| Crystal | Space group | System | Theory | Result | measured |
|---|---|---|---|---|---|
| monoclinic HgTi2Cl4 | C2/m | pressurized to 2 GPa | HSE06+D3(BJ) | calculated smallest direct gap 0.879 eV | - |
| Sr3SSe2 | P-3m1 | +1% uniaxial strain along [1-100] | HSE06 | lattice constant a 4.408 Å; lattice constant c 10.70 Å; density 4.203 g/cm³; mean distance to the nearest neighbour 3.085 Å; shortest distance from S to its first shell of neighbours 3.051 Å; longest distance from S to its first shell of neighbours 3.068 Å | - |
| rhombohedral GaV2C | R3m | - | r2SCAN | lattice constant a 2.899 Å; lattice constant c 19.38 Å; density 6.485 g/cm³; mean distance to the nearest neighbour 2.178 Å; shortest distance from Ga to another atom 2.688 Å | GaV2C (P63/mmc): density = 6.39 g/cm³ (theoretical density from lattice parameters) |
| AgZnVO4 | I-4 | - | HSE06 | volume 15.7 Å³ per atom | - |